{"formula": "ordered Ge0.125Sn0.875", "sg": "P-43m", "case": "In substituting for Ge, 1 out of 4", "xc": "PBE", "density of states within about 0.4 eV of the Fermi level [states/eV per atom]": 0.143}
{"formula": "In3N4Y", "sg": "Pm-3m", "case": "O substituting for N (next to 4 In and 2 Y), 1 out of 16", "xc": "PBE", "remark": "doubtful: the average over energy may be far from the value at the Fermi level itself, and can even change the other way", "density of states within about 0.4 eV of the Fermi level [states/eV per atom]": 0.050}
{"formula": "NbSe3TeW", "sg": "P3m1", "xc": "rSCAN", "density of states within about 0.4 eV of the Fermi level [states/eV per atom]": 0.434}
{"formula": "SbSe4V", "sg": "P-6m2", "case": "Sn substituting for vanadium, (0001) biaxial strain ε∥ = +2% (ordered-cell indexing), 1 of 4 sublattice sites", "xc": "PBE", "density of states within about 0.4 eV of the Fermi level [states/eV per atom]": 0.543, "spin polarisation near the Fermi level [%]": 13.54, "largest spin moment on one atom [μB]": 1.526}
{"formula": "InGaPSb", "sg": "P3m1", "case": "neutral O interstitial, 36-atom cell", "xc": "rSCAN", "density of states within about 0.4 eV of the Fermi level [states/eV per atom]": 0.136}
{"formula": "C3GeSi3Sn", "sg": "P3m1", "xc": "PBE+D3(BJ)", "density of states within about 0.4 eV of the Fermi level [states/eV per atom]": 0.140}
{"formula": "AuTl2", "sg": "I4/mcm", "xc": "WC+SOC", "density of states within about 0.4 eV of the Fermi level [states/eV per atom]": 0.455}
{"formula": "ordered Ta0.25Nb0.75Co2", "sg": "P-4m2", "xc": "PW91", "density of states within about 0.4 eV of the Fermi level [states/eV per atom]": 1.444}